Simulation summary

When RbRh$_{2}$HgSn$_{5}$ (001) (space group I4/mcm, tetragonal) is calculated with r²SCAN, the E$_{surf}$ is 0.24 J/m2.

When Li$_{2}$TlMgSbSe$_{4}$ (space group P6$_{3}$mc, hexagonal) is calculated with r²SCAN+rVV10, the theoretical E$_{gap}$ is 0.86 eV.

When the (101) surface of Ba5O(O2)4 (space group C2/m) is calculated with r²SCAN, the E$_{surf}$ is 0.59 J/m2.

We ran r²SCAN on Mg$_{3}$Ni$_{5}$Pt (01-12) (space group R-3m, rhombohedral) and found that its E$_{surf}$ is 1.78 J/m2.

When AgPtF6 (space group P-1) is calculated with r²SCAN, the E$_{form}$ is -1.47 eV atom⁻¹.

We ran r²SCAN+rVV10 on LiGa$_{3}$As$_{2}$Te$_{2}$ (space group F-43m, cubic) and found that its bulk modulus is 50 GPa.

We ran r²SCAN on ordered Mg$_{0.75}$Zn$_{0.25}$Sc$_{2}$Se$_{4}$ (space group P-4m2, tetragonal) and found that its G is 25 GPa and its Young modulus is 66 GPa.

When Ca$_{16}$Hf$_{15}$TeO$_{48}$ (space group P1, triclinic) is calculated with HSE06, the theoretical electronic band gap E$_{g}$ with SOC included is 4.96 eV.

When ScTa$_{3}$O$_{9}$ (space group Pmc2$_{1}$, orthorhombic) is calculated with derived from HSE06, and from the study of self-trapping (r²SCAN, with the carrier's self-interaction removed), with any spin-orbit correction, the theoretical E$_{g}$ (incl. any SOC shift) − STH level depth is 3.01 eV.

When Zn$_{2}$Ta$_{2}$NF$_{11}$ (space group I4/mmm, tetragonal) is calculated with HSE06, the volume is 15.8 Å³/atom.

When Sr$_{15}$LaCr$_{15}$TaO$_{64}$ (space group P-4, tetragonal) is calculated with r²SCAN, the E$_{form}$ is -2.60 eV atom⁻¹.

When ordered BeGe$_{0.4}$Si$_{0.6}$N$_{2}$ (space group C222, orthorhombic) is calculated with r²SCAN, the G is 178 GPa and the Young modulus is 426 GPa.